Calculated properties

Formula  System  Method  Remark  Normal stress at 12.75% elongation [GPa]  Normal stress at 13.5% elongation [GPa]  Normal stress at 15% elongation [GPa]
Cl substituting for Cu at the Σ5 (310)[001] symmetric tilt grain boundary in fcc Cu  one Cl atom per 0.20 nm² of boundary, pulled along its normal at 0 K with the lateral lattice held, 40-site bicrystal 3.6 Å across at its narrowest with boundaries 12 Å apart, strain counted from the clean bicrystal's length, tension positive  DFT-r2SCAN  not fully relaxed  6.2  4.8  5.3